reaction Ir(acac)* → Ir(CH3C(O)CHC(CH2)O)* + H* on Si-terminated IrSi(011) (axes b < a < c), acac: acetylacetonate / rev-vdW-DF2 (remark: this method puts whole depositions too far uphill) / reaction energy (each species adsorbed separately): -0.06 eV
thermal atomic layer deposition of molybdenum on molybdenum (111) by alternating exposures to first Mo((CH3)3CN)2(N(CH3)2)2 and then H2, doses: 10 Pa for 2 s then 100 Pa for 10 s, with 5 s purges / a mean-field microkinetic model on optB88-vdW//rev-vdW-DF2 (worse than guessing on published processes) (remark: this model missed its lab check; the model has no sink for the precursor's carbon, so any that stays limits growth; no growth of Mo, with solid C favoured; that may be false, as this functional puts deposition too far uphill) / net Mo growth per cycle (100 °C): 0.00 atoms/nm²
second intermediate in the aqueous cleavage of the Si-Si bond of SiF-Si under the dimer of a nine-atom cage cut from Si(100) and capped with H (a cluster model of silicon) by F⁻, 3 further explicit waters, etchant at 1 mol/L, associative path; at this point: with the bond broken and a new group on the center / ωB97M-V/SMD//B3LYP-D4 / Si-Si Wiberg bond order (bond to the leaving group): 0.04 / intrinsic atomic orbital charge on the central Si: 1.15 e / intrinsic atomic orbital charge on the leaving Si: -0.27 e
Ti impurity at the Σ9 (221)[1-10] symmetric tilt grain boundary in face-centered cubic Cu, solute replacing Cu at 2.2 Å from the GB plane, coverage of 1 atom per 0.77 nm² / DFT (r2SCAN) (remark: this method missed its lab check) / segregation energy from a substitutional site in bulk Cu (negative if bound): -0.03 eV
Ir(111)-(2×2) with 0.25 ML of O in fcc sites, C atom (in CH3; bonded to 3 H, and to O of the surface) of reacted AlHMe2 (split into CH3Al (on Ir and O), H (on Ir) and CH3 (on O)), θ = 0.98 nm⁻² / PBEsol ΔSCF on r²SCAN+rVV10 geometries (remark: its lab check passed, but had no case like this; other products may be lower) / core-level C 1s binding energy (from the Fermi level, calibrated to one measured line): 285.49 eV
MoOCl3/MoSi2(110) (tetragonal phase, Mo/Si-terminated) / RPBE//rev-vdW-DF2 (remark: the same calculation in rev-vdW-DF2 missed its lab check on binding energies) / harmonic free energy of adsorption at 10 Pa (200 °C): -1.16 eV / harmonic free energy of adsorption at 10 Pa (300 °C): -0.85 eV / harmonic free energy of adsorption at 10 Pa (400 °C): -0.54 eV
the gas-phase dissociation InCl3(thf)⁺ → InCl2(thf)⁺ + Cl, thf: tetrahydrofuran / ωB97M-V//ωB97X-D3(BJ) (remark: not checked against measurements) / dissociation energy at 0 K: 0.78 eV
InGaZnO4 in the R3m structure with 11.1% Ca occupancy of the Zn positions (dopant density 1.4×10²¹ cm⁻³), periodically doped crystal, Ga and Zn segregated by layer, neutral dopants, cell held at the pristine r2SCAN size and shape, no spin-orbit interaction / TASK on r²SCAN geometries (remark: not checked against measurements) / shift of the valence band edge on doping (aligned at the host's cores): -0.082 eV / spectral weight kept by the valence band edge: 89 % / share of the valence band edge on Ca: 0.6 % / shift of the conduction band edge on doping (aligned at the host's cores): 0.082 eV / spectral weight kept by the conduction band edge: 97 % / share of the conduction band edge on Ca: 0.3 %
amorphous Ta2O5 with 4.7 OH per nm², reaction Si(nPr)(OMe)3 → Si(nPr)(OMe)2* + OMe* (Si(nPr)(OMe)3 = trimethoxy(propyl)silane), 1.27 nm² cell / optB88-vdW//r²SCAN+rVV10 (remark: not checked against measurements; one patch of a glass that a learned potential made; the slab has a lower form) / reaction energy (from the separated reactants to the adsorbed products, with the surface annealed): -1.66 eV
the product complex of the gas-phase reaction HfCp2Cl2 + Si(NH2)3 → HfCp2Cl + SiCl(NH2)3, doublet; second reactant: a molecular model of a K centre, which is a threefold Si with an unpaired electron; surface modeled: silicon nitride / PW6B95-D3(BJ)//ωB97X-D3(BJ) (remark: not checked against measurements; strong spin-orbit coupling is left out) / enthalpy at 298 K relative to the separated reactants: -98.7 kJ/mol
electron-capture-induced dissociation of vapor-phase Si(NSi2H6) into NSi2H6 and Si⁻ / PBE0-D3(BJ)//ωB97X-D3(BJ) (remark: not checked against measurements) / thermochemical threshold energy at 0 K: 3.00 eV
β-Si3N4(0001) surface with 6.0 NH2 and 6.0 NH groups per nm², adsorbed product of the step Mo(CO)6 → Mo(CO)5* + CO, θ = 0.67 nm⁻² / r²SCAN on r²SCAN+rVV10 geometries (remark: the product may have lower forms) / shift of the vacuum level by the adsorbate (relative to the adsorbate-free surface): 1.34 eV
elementary step AlF2* + * → AlF* + F* on Ru(0001) / optB88-vdW//rev-vdW-DF2 (remark: this method puts whole depositions too far uphill) / reaction energy (each species adsorbed separately): 0.81 eV
amorphous InGaZnO4 with 6.9 OH per nm², adsorbed product of the step O-TaCl4* + H2O → O-TaCl3(OH)* + HCl (earlier: TaCl5 binds at O-H and loses Cl as HCl), coverage 0.86 per nm² / r²SCAN on r²SCAN+rVV10 geometries (remark: one small patch, and a learned potential made the glass; the surface is metastable, as it has a lower form; the product may have lower forms) / shift of the vacuum level by the adsorbate (relative to the adsorbate-free surface): 0.21 eV
Ni3Si (Pm-3m), interstitial Ni / RPBE + transition-state theory with r²SCAN vibrations (remark: the same calculation in r2SCAN missed its lab check on diffusion in compounds; uses lower magnetic states in which it wasn't relaxed) / log10 of the defect's own diffusion coefficient in cm²/s at 300 °C: -4.5
WCl6 on an initially clean (010) face of NiSi, orthorhombic Pnma cell, shortest axis b, coverage 0.89 per nm², reacted: split into WCl4 (on Ni and Si) and 2 × Cl (on Si), 2 W-Cl bonds opened / r²SCAN+rVV10 (remark: not checked against measurements; the thin slab distorts; the surface is metastable, as it has a lower form; other products may be lower) / reactive adsorption energy from the gas (negative if exothermic): -5.02 eV